Computed values

GGA-PBEsol gives a (310)-oriented surface of Hf₂TaSi₂ (space group #127) an E_surf of 2.69 J/m2.
r2SCAN+rVV10 predicts that Cu₄Sn₃Sb (space group #194) has an average volume per atom of 18.5 Å³/atom.
r2SCAN meta-GGA gives Fe₂GaB₂ (space group #59) a modulus of rigidity of 92 GPa and a Young's modulus E of 237 GPa.
r2SCAN meta-GGA gives PbBAsO₅ (space group #144) a mass density of 6.04 g cm⁻³, a signed distance to the hull of all other phases (positive above) of 3 meV per atom and a cohesive energy of 5.05 eV/atom. Measurements on PbBAsO5 (phase not stated) find a density of 6.098 g/cm³ (single crystal, X-ray density).
an optimally tuned hybrid with spin-orbit coupling predicts that Li₄GaAl₃O₈ (space group #166) has a calculated VBM–CBM gap of 9.06 eV.
r2SCAN meta-GGA predicts that Cs2RbAl3Si3 (space group P63/mcm) (face: (0 0 1)) has a relative area of the {0001} form in the equilibrium morphology of 25 %.
RPBE gives the (001) surface of Pd9Te4 (space group P21/c) an E_surf of 0.50 J/m2.
r2SCAN meta-GGA predicts that FeB-type YNi has a bulk modulus B of 82 GPa.
r2SCAN meta-GGA gives a (11-23)-oriented surface of Zr₂Nb₂Mn₃Fe₃Si₂ (space group #187) an E_surf of 2.31 J/m2.
r2SCAN meta-GGA predicts that SrCaZr₁₀Bi₂N₅ (space group #115) has an E_f of -1.28 eV/atom.
r2SCAN meta-GGA gives Mn₃Pt₇Au₂ (space group #20) a bulk modulus B of 201 GPa.
DD-RSH-CAM gives K₂AlF₅ (space group #123) a calculated VBM–CBM gap of 13.66 eV.
HSE06 with spin-orbit coupling gives Si₁₅As₁₆P₂S₁₅ (space group #1) a calculated VBM–CBM gap of 0.74 eV.
r2SCAN meta-GGA predicts that AlTiAsO₆ (space group #150) has a mass density of 4.81 g cm⁻³, a signed distance to the hull of all other phases (positive above) of 46 meV per atom and a cohesive energy of 5.65 eV/atom.
r2SCAN meta-GGA gives a (130)-oriented surface of Y₄HfN₅ (space group #79) an E_surf of 1.23 J/m2.
r2SCAN+U predicts that MgNi₂O₄ (space group #141) has an E_f of -1.56 eV/atom.